First-principles data

With r2SCAN, we obtain for a (190)-oriented Y₂CdGa₃Ge surface (Cmcm) a work function φ of 4.0 eV.

Calculations on CaY₇Si₈Te₂₄ (R3) with r2SCAN yield a bulk elastic modulus of 15 GPa.

With r²SCAN+D4, we obtain for TiSiTe (P4/ncc) a density ρ of 5.25 g/cc, a formation energy with respect to competing phases of 26 meV atom⁻¹ and a N(E_F) of 0.31 per eV per atom.

Calculations on a (0001)-oriented CoNi₂ surface (P6₃/mmc) with RPBE yield an E_ads(H) from RPBE of -0.31 eV.

With r2SCAN, we obtain for a (0001)-oriented CaZn₂N₂ surface (P-3m1) (remark: on (0001), N next to Zn, H to N) a r2SCAN dissociative adsorption energy of NH₃ (adjacent fragments) of -0.71 eV.

Calculations on Hf₂Cr₂C₃ (C2/m) with r2SCAN yield a density ρ of 10.00 g/cc, a formation energy with respect to competing phases of 56 meV atom⁻¹, an atomization energy per atom of 6.64 eV atom⁻¹ and a N(E_F) of 0.35 per eV per atom.

Calculations on HoNi₄Au (F-43m) with r2SCAN (remark: 4f moments left out) yield a net magnetization of 0.2 μB/atom.

Calculations on BaHfS3 (Pnma) with r²SCAN+rVV10 yield a cell volume per atom of 24 A^3/atom.

Calculations on Y3Zr2Sn2Ge (Cmcm) with r2SCAN yield a shear modulus G of 56 GPa and a Young modulus of 139 GPa.

With HSE06, we obtain for ScHf₄TaO₁₂ (Cmm2) a cell volume per atom of 12 A^3/atom.

Calculations on a (01-11)-oriented Zr₁₂BC₆N₅ surface (P-3m1) with the study of adsorption in HSE06+D4 (starting from r²SCAN's structures) yield an energy of adsorption of hydrogen from D4-corrected HSE06 of -0.73 eV, an energy of adsorption of nitrogen from D4-corrected HSE06 of -0.99 eV and a ΔE_H* − ΔE_N* at the HSE06-D4 level of 0.26 eV.

Calculations on pyrite-type osmium(IV) sulfide with r2SCAN yield a net magnetization of 0.0 μB/atom.